formula; space group; system; theory; work function Φ [eV]
Y6GeS4; Cmcm; (013) surface; r²SCAN+rVV10; 3.57
Ga5Mg(11-21) surface; P6/mmm; -; r²SCAN+rVV10; 4.30